B1 MgO, chromium incorporated on the magnesium sublattice (Cr_Mg), neutral, 4 unpaired electrons by r2SCAN -> distance of the chromium atom from its nominal lattice position 0.00 Å